Calculated properties

r2SCAN+rVV10 run on AlYGaSn (space group Pmmm) finished: mean Fermi velocity = 7.485 10⁵ m/s
DFT (PBEsol) run on MoAu₂Cu (space group P4/mmm) (remark: doubtful) finished: mean Fermi velocity = 4.417 10⁵ m/s
DFT (PBEsol) run on Ag₃Al (space group Pmm2) (remark: doubtful) finished: mean Fermi velocity = 8.869 10⁵ m/s
DFT-LDA run on L12 Ni₃Pd (remark: doubtful) finished: mean Fermi velocity = 2.390 10⁵ m/s
rev-vdW-DF2 run on Au₃Ge (space group Pm-3m) (remark: doubtful) finished: mean Fermi velocity = 8.791 10⁵ m/s
AM05 run on MgScPtRh (space group F-43m) finished: mean Fermi velocity = 4.117 10⁵ m/s
DFT (r2SCAN) run on CdNbNi₂ (space group P4/mmm) (remark: doubtful) finished: mean Fermi velocity = 3.795 10⁵ m/s
DFT (PBEsol) run on La₂RhPd (space group P4/mmm) (remark: doubtful) finished: mean Fermi velocity = 4.792 10⁵ m/s
r2SCAN+SOC run on BaSrPdSi (space group R3m) (remark: doubtful) finished: mean Fermi velocity = 2.950 10⁵ m/s
optPBE-vdW run on Ni₂AuIn (space group P4/mmm), at the lattice parameters of Pd₂AuIn (remark: doubtful) finished: mean Fermi velocity = 2.442 10⁵ m/s
DFT (PBEsol) run on NiAuBi₂ (space group P-3m1) (remark: doubtful) finished: mean Fermi velocity = 6.225 10⁵ m/s
hybrid DFT (HSE06) run on BaAgCuZn (space group R3m) (remark: doubtful) finished: mean Fermi velocity = 6.529 10⁵ m/s
LDA (VWN) run on SrPb₂Bi (space group P4/mmm), +1.6% biaxial strain parallel to (110), zero out-of-plane strain finished: mean Fermi velocity = 6.274 10⁵ m/s
DFT (PBEsol) run on TiSi (space group P4/mmm), at the lattice parameters of TiAl (remark: doubtful) finished: mean Fermi velocity = 4.386 10⁵ m/s
hybrid DFT (HSE06) run on MgMoRh2 (space group P4/mmm) (remark: doubtful) finished: mean Fermi velocity = 6.185 10⁵ m/s
vdW-DF3-opt2 run on Cu₂AgZn (space group P4/mmm) (remark: doubtful) finished: mean Fermi velocity = 10.47 10⁵ m/s
WC run on Hg₂Zn (space group P-3m1) (remark: doubtful) finished: mean Fermi velocity = 11.96 10⁵ m/s
DFT (PBEsol) run on NiAs-type CrTe (space group P63/mmc) (remark: doubtful) finished: mean Fermi velocity = 3.654 10⁵ m/s
DFT (PBEsol) run on MoPt₂ (space group I4/mmm) finished: mean Fermi velocity = 2.332 10⁵ m/s, Drude plasma energy (mean over directions) = 2.588 eV, Drude plasma energy (in the basal plane) = 2.787 eV, Drude plasma energy (along c) = 2.133 eV, resistivity times mean free path, ρλ (mean over directions) = 27.39 10⁻¹⁶ Ω m², resistivity times mean free path, ρλ (in the basal plane) = 25.00 10⁻¹⁶ Ω m²
vdW-DF-cx run on TiHf₂Ga (space group P4/mmm) (remark: doubtful) finished: mean Fermi velocity = 2.641 10⁵ m/s
SCAN run on Au3Zn (space group Pm-3m) (remark: doubtful) finished: mean Fermi velocity = 10.70 10⁵ m/s
r2SCAN+SOC run on WZn2Ag (space group P4/mmm) (remark: doubtful) finished: mean Fermi velocity = 7.474 10⁵ m/s
DFT (r2SCAN) run on ZrPdGa (space group P-6m2), at the lattice parameters of NbPdGa finished: mean Fermi velocity = 5.443 10⁵ m/s, Drude plasma energy (mean over directions) = 5.406 eV, Drude plasma energy (in the basal plane) = 3.582 eV, Drude plasma energy (along c) = 7.875 eV, resistivity times mean free path, ρλ (mean over directions) = 10.18 10⁻¹⁶ Ω m², resistivity times mean free path, ρλ (in the basal plane) = 21.68 10⁻¹⁶ Ω m²
SCAN+rVV10 run on Al₃Zr (space group P4/mmm) (remark: doubtful) finished: mean Fermi velocity = 4.525 10⁵ m/s